tetragonal Al3P2As (P-4m2, no. 115), neutral Al monovacancy (site 4 of 4), 48-atom supercell
functional: r2SCAN
remark: doubtful
total magnetic moment per cell: 0.111 μB
maximum spin magnetic moment on a single atom: 0.014 μB

orthorhombic SnBa3O (Imma, no. 74), neutral O monovacancy, 30-atom supercell
functional: r2SCAN
remark: doubtful: the moment doesn't fit the electron count, so bands are partly filled on this k-mesh
total magnetic moment per cell: 1.127 μB
maximum spin magnetic moment on a single atom: 0.029 μB

MoSSe, P substituting for S in a sheet, substitution level 1/12
functional: r2SCAN
total magnetic moment per cell: 1 μB
maximum spin magnetic moment on a single atom: 0.252 μB

cubic BNbO4 (F-43m, no. 216), P substituting for O, substitution level 1/16
functional: r2SCAN
total magnetic moment per cell: 1 μB
maximum spin magnetic moment on a single atom: 0.358 μB

Na2AgTlCl6 (R3), Pb substituting for Tl, 1 in 4
functional: r2SCAN
remark: doubtful: the moment doesn't fit the electron count, so bands are partly filled on this k-mesh
total magnetic moment per cell: 0.750 μB
maximum spin magnetic moment on a single atom: 0.078 μB

monoclinic Al5Ga3As8 (Cm, no. 8), neutral As monovacancy (site 6 of 6), 32-atom supercell
functional: r²SCAN+rVV10
total magnetic moment per cell: 0.926 μB
maximum spin magnetic moment on a single atom: 0.076 μB

rhombohedral LaNa2O6I (R-3, no. 148), F substituting for O, substitution level 1/18
functional: r2SCAN
total magnetic moment per cell: 1 μB
maximum spin magnetic moment on a single atom: 0.166 μB

monoclinic MgCa2Li4Si2N6 (C2/m, no. 12), Pt substituting for Li, substitution level 1/12
functional: r2SCAN
total magnetic moment per cell: 1 μB
maximum spin magnetic moment on a single atom: 0.315 μB